ferroelectric orthorhombic hafnium(IV) oxide, complex of a substitutional Al impurity at the Hf site and a substitutional N impurity at the O site (AlHf–NO), charge +3, spin 1/2, on the O site with 3 Hf at a mean 2.10 Å, about C1 symmetry, nucleus: Hf with 7 O at 2.09 to 2.25 Å, 3.17 Å from the atom with the most spin / PBEsol on HSE06 geometries (remark: the electron may be partly the host's own; the isotropic part lacks core polarization) / A_iso(¹⁷⁷Hf): 15.3 MHz / dipolar ¹⁷⁷Hf hyperfine coupling constant T (A∥ = a_iso + 2T): 1.57 MHz